DFT results

DFT-r2SCAN run on titanium vanadium indium carbide TiVInC (space group No. 186) finished: mean atomic volume = 14 Å³/atom
DFT-PBEsol run on SrBiAsS6 (space group No. 149) finished: mean atomic volume = 25 Å³/atom
vdW-DF-cx run on ordered Hf0.5Ti0.5RhSi (space group No. 31) finished: mean atomic volume = 15 Å³/atom
r²SCAN+rVV10 run on Co6Mg3Al2Si (space group Immm) finished: mean atomic volume = 12 Å³/atom
DFT-PBEsol run on intermetallic AgAu5Cu10 (space group No. 71) finished: mean atomic volume = 14 Å³/atom
DFT-r2SCAN run on intermetallic Sr6Rh2Ag (space group No. 162) finished: mean atomic volume = 39 Å³/atom
MACE-MPA-0 (machine-learned potential) run on La6Ru2Zn (space group C2/m) finished: mean atomic volume = 29 Å³/atom
SevenNet-l3i5 (machine-learned potential) run on Sr2BaCd3Pb2Te8 (space group No. 12) finished: mean atomic volume = 35 Å³/atom